Task: estimate the r2SCAN with spin–orbit coupling result for hole carriers in hexagonal yttrium sesquioxide (space group P-3m1).
Answer: Seebeck coefficient at 300 K (doping 1e+18 per cm³) 523 μV/K, Seebeck coefficient at 300 K (doping 1e+19 per cm³) 328 μV/K, Seebeck coefficient at 300 K (doping 1e+20 per cm³) 162 μV/K and Seebeck coefficient at 300 K (doping 1e+21 per cm³) 95 μV/K

Task: estimate the r2SCAN result for tetragonal Ba2YCu3O6 (remark: without LO-TO splitting).
Answer: top optical phonon 631 cm-1

Task: estimate the r2SCAN+U result for Sr2CrSnO6 (space group C2/m) (remark: has imaginary modes).
Answer: most imaginary phonon frequency -25 cm-1 and highest phonon frequency 793 cm-1

Q: What does r2SCAN give for CuGaS2 (copper thiogallate) (space group Pmn2_1)?
A: The percent change of axes for 1 percent of volume (a) is 0.34, the percent change of axes for 1 percent of volume (b) is 0.33 and the percent change of axes for 1 percent of volume (c) is 0.33.

Task: estimate the r2SCAN result for Cu3AsSe2S2 (space group C2) (at 300 K).
Answer: lattice thermal conductivity (a) 3.6 W/(m K), lattice thermal conductivity (b) 3.6 W/(m K) and lattice thermal conductivity (c) 3.8 W/(m K)

Task: estimate the r2SCAN result for CuAl2-type Ta2Ni.
Answer: highest phonon energy 43 meV

Q: What does r2SCAN give for Ba2MoO3F4 (space group Cc) (at 300 K)?
A: The frequency below which heat is carried (50%) is 42 cm-1 and the frequency below which heat is carried (90%) is 674 cm-1.

Q: What does r2SCAN give for NaTlF4 (space group P3_121) (remark: without LO-TO splitting)?
A: The top optical phonon is 455 cm-1.

Q: What does r2SCAN give for BiSc2TaO8 (space group Cmmm)?
A: The static permittivity is 29.

Q: What does HSE06 with spin–orbit coupling give for hole carriers in PdSeO3 (palladium(II) selenite) (space group P2_1/m)?
A: The Seebeck coefficient at 600 K (doping 1e+18 per cm³) is 709 μV/K, the Seebeck coefficient at 600 K (doping 1e+19 per cm³) is 511 μV/K, the Seebeck coefficient at 600 K (doping 1e+20 per cm³) is 315 μV/K and the Seebeck coefficient at 600 K (doping 1e+21 per cm³) is 137 μV/K.

Q: What does r2SCAN and HSE06 give for Y2Cu2O5 (space group C2/m)?
A: The highest polar longitudinal frequency is 723 cm-1.

Q: What does r2SCAN+rVV10 give for LaMg3Sb3 (space group R-3) (at 600 K)?
A: The lattice thermal conductivity (a) is 1.6 W/(m K), the lattice thermal conductivity (b) is 1.6 W/(m K) and the lattice thermal conductivity (c) is 1.9 W/(m K).

Task: estimate the r2SCAN result for RuAsP (space group Pmn2_1).
Answer: elastic constant (C44) 160 GPa, elastic constant (C55) 89.7 GPa and elastic constant (C66) 167 GPa

Task: estimate the r2SCAN result for KGaPH (space group P3m1) (at 600 K).
Answer: lattice thermal conductivity (a) 2.5 W/(m K), lattice thermal conductivity (b) 2.5 W/(m K) and lattice thermal conductivity (c) 1.6 W/(m K)

Task: estimate the r2SCAN with spin–orbit coupling result for SrTa2N4 (space group Cmcm) (remark: The undoped crystal's own electrons and holes change the coefficient by 10 μV/K or more up to 10¹⁸ per cm³ at 600 K and up to 10¹⁹ at 900 K, and the second set's often at heavier doping and lower temperature too. Those values, of which some even have their sign reversed, hang on the gap, and on giving electrons and holes the same relaxation time. r2SCAN usually makes a gap too narrow. HSE06 gives these bands a gap of 1.15 eV).
Answer: undoped carriers of each sign (300 K) 1.4e+14 per cm³, undoped carriers of each sign (600 K) 2.4e+17 per cm³ and undoped carriers of each sign (900 K) 3.7e+18 per cm³

Q: What does r2SCAN give for Y3AgO6 (space group P-1) (at T = 600 K)?
A: The lattice thermal conductivity is 4.8 W/(m K), the isotopically pure lattice thermal conductivity is 4.8 W/(m K), the lattice thermal conductivity in 100 nm grains is 3.3 W/(m K), the lattice thermal diffusivity is 1.7 mm²/s, the isochoric heat capacity is 2.89 MJ/(m³ K) and the heat capacity weighted anharmonic linewidth percent of frequency is 4.7.